Simulation summary

Q: What does r2SCAN give for orthorhombic ZnInAlO4 (Cmcm, No. 63)?
A: The lattice thermal conductivity along a at 300 K by the Boltzmann equation in r2SCAN is 14.31 W/(m K), the lattice thermal conductivity along b at 300 K by the Boltzmann equation in r2SCAN is 16.02 W/(m K), the lattice thermal conductivity along c at 300 K by the Boltzmann equation in r2SCAN is 20.88 W/(m K), the free path beyond which half of the heat is carried at 300 K by the Boltzmann equation in r2SCAN is 116.8 nm, the mean lattice thermal conductivity with one isotope of each element at 300 K by the Boltzmann equation in r2SCAN is 17.35 W/(m K) and the share of the heat-carrying phonons' scattering that is by four-phonon collisions at 300 K by the Boltzmann equation in r2SCAN is 7.5 %.

Q: What does r2SCAN give for orthorhombic Pd2CuZn2Ga (Pmc2_1, No. 26)?
A: The width of the hyperbolic range of photon energy is 0.00 eV, the chroma C* is 22, the lightness L* is 82, the redness a* is 11, the yellowness b* is 20 and the least plasma energy over polarisations is 6.67 eV.